Calculated properties

gaseous Si(allyl)Me3, name: (allyl)trimethylsilane / G0W0@ωB97X-D3(BJ)//ωB97X-D3(BJ) (remark: not checked against measurements) / binding energy of the occupied level numbered 14 from the HOMO, degenerate sets counted once: 21.7 eV / binding energy of the occupied level numbered 15 from the HOMO, degenerate sets counted once: 22.0 eV / binding energy of the occupied level numbered 16 from the HOMO, degenerate sets counted once: 23.0 eV / binding energy of the occupied level numbered 17 from the HOMO, degenerate sets counted once: 24.8 eV
otherwise clean GaAs(110), reaction H* + H* → H2(g) (recombinative desorption) at two bonded surface atoms (In-H and As-H), 1.35 nm² cell / rev-vdW-DF2//r2SCAN+rVV10 (remark: r2SCAN+rVV10 missed its lab check on barriers; a higher saddle may lie on the way) / E<sub>a</sub>: 1.33 eV / ΔE‡_rev (adsorbed products): 1.55 eV
aqueous cleavage of the Si-O bond of Si(OH)3-OC2H5 (a cluster model of deposited SiO2) by water (helped by H3PO4), 3 additional explicit water molecules, 1 M etchant, associative mechanism / ωB97M-V/C-PCM//B3LYP-D4 (remark: this method missed its lab check) / G(reactant complex) − G(separated reactants) at 25 °C: 29.2 kJ mol⁻¹ / relative Gibbs energy of intermediate 1 (adduct, 25 °C, separated reactants = 0): 68.7 kJ mol⁻¹ / ΔG of TS2 vs. separated reactants (H transfer, 25 °C): 71.3 kJ mol⁻¹ / G<sub>rel</sub> of intermediate 2 (adduct, 25 °C, reference: reactants at infinite separation): 68.5 kJ mol⁻¹ / Gibbs free energy of the product complex relative to the separated reactants at 25 °C: 5.5 kJ mol⁻¹
bixbyite In<sub>2</sub>O<sub>3</sub> in No. 206, point defect Te<sub>O</sub>, spin magnetic moments of 1 and 0 μB in charge states +1 and 0, respectively / DD-r2SCAN (remark: one charge is never the lowest (negative U); the host also self-traps holes; such values missed their lab check) / emission FWHM at 0 K for hole capture in charge state 0: 0.37 eV